Calculated properties

Formula & Case & Method & Remark & Result \\
\hline
O vacancy in amorphous In–Ga–Zn–O with a cation ratio In:Ga:Zn of 2:1:3 & realization no. 2 of the 162-atom cell, electron chemical potential at the CBM, atomic reference ½O₂ & HSE06 & a learned potential made the glass; not checked against measurements & E_f at the most stable site (q = +2) 1.77 eV; E_f at the most stable site (q = 0) 2.54 eV \\
interstitial H in amorphous In2O3 & 180-atom sample no. 7, Fermi level at the conduction band minimum, against ½H2 & HISS & a learned potential made the glass; not checked against measurements & energy of formation at the most favourable site (charge -1, only the hydride included at -1) 0.79 eV \\